* a-SiO2 surface, OH coverage 4.1 nm⁻², etch step (*O)3Si(OH) + HF(g) → (*O)3SiF + H2O(g) (HF replacing OH), at one SiO₄ unit with initial-state Si–O distances of 1.60, 1.63, 1.64 and 1.64 Å, lateral cell area 1.45 nm²: r2SCAN+rVV10 (remark: one patch of a glass that a learned potential made; one site of one small amorphous model; the surface is metastable, as it has a lower form) difference in zero-point energy between the transition state and the adsorbed state (TS minus adsorbed) -0.05 eV, ΔZPE_ads (before reaction) 0.08 eV
* 5-atom Ni cluster on the hydroxylated m-HfO2 (-111) surface, with terminal and bridging OH coverages of 2.3 and 2.3 nm⁻², most favorable adsorption geometry found, cluster unreacted with the surface: rev-vdW-DF2 (remark: the same calculation in r2SCAN+rVV10 missed its lab check; rests on an intact structure that is metastable against reacting with the surface) dissociation energy into adsorbed 3-atom and 2-atom clusters 1.81 eV